crystal; case; method; remark; electronic energy of the product complex relative to the separated reactants [kJ/mol]
Si-N bond scission by aqueous HF in Si(NHSiH3)2F-NHSiH3 (a model cluster for Si3N4); 1 M etchant, 3 more waters treated explicitly, associative channel; ωB97M-V/SMD//B3LYP-D4; this method missed its lab check; -103.2
the aqueous cleavage of the Si-N bond of Si(NH2)3-NHCH3 (a cluster model of SiCN) by water (helped by H3PO4); 3 further explicit waters, etchant at 1 mol/L, associative path; ωB97M-V/SMD//B3LYP-D4; this method missed its lab check; -235.9